[PBEsol] FeCo3 (space group Pmmn), at 5 GPa: longest distance from Co to its first shell of neighbours = 2.465 Å, change in volume = -2.229 %
[r2SCAN] Sc3Zr2Co2 (space group C2/m, No. 12), P = 4 GPa: longest distance from Co to its first shell of neighbours = 2.734 Å, change in volume = -4.305 %
[r2SCAN] CoIn2 (space group Fddd, No. 70), -1.5% uniaxial strain parallel to [001]: longest distance from Co to its first shell of neighbours = 2.758 Å, mean transverse strain = 0.358 %
[PBEsol] WCo5 (space group Cmmm, No. 65): longest distance from Co to its first shell of neighbours = 2.521 Å
[r2SCAN] FeCoNi2B4 (space group Pm, No. 6), -3% uniaxial strain parallel to [100]: longest distance from Co to its first shell of neighbours = 2.146 Å, mean transverse strain = 1.019 %
[r2SCAN] Co6Sn5Al (space group Cmmm, No. 65), biaxial ε∥ = +1.2%, (010) plane: longest distance from Co to its first shell of neighbours = 3.217 Å, strain normal to the (010) plane = -1.460 %
[r2SCAN] CoGe2 (space group Cmce, No. 64), +2% uniaxial strain parallel to [100]: longest distance from Co to its first shell of neighbours = 2.567 Å, mean transverse strain = -0.496 %
[HSE06] CoPSe (space group P21/c), +1.2% biaxial strain in the (100) plane: longest distance from Co to its first shell of neighbours = 2.411 Å, strain normal to the (100) plane = -0.370 %
[PBEsol] MnFePtCo (space group Imm2), -3.6% uniaxial strain along [100]: longest distance from Co to its first shell of neighbours = 2.656 Å, mean transverse strain = 1.384 %
[PBEsol] Rh2Co3 (space group Fmmm, No. 69), P = 2.5 GPa: longest distance from Co to its first shell of neighbours = 3.038 Å, change in volume = -1.019 %
[PBEsol] CuCoP2O7 (space group C2, No. 5), P = 4 GPa: longest distance from Co to its first shell of neighbours = 2.068 Å, change in volume = -2.834 %
[r2SCAN] Ru3CoAgAl4 (space group Fmm2, No. 42), biaxial ε∥ = +3.6%, (001) plane: longest distance from Co to its first shell of neighbours = 3.209 Å, strain normal to the (001) plane = -4.245 %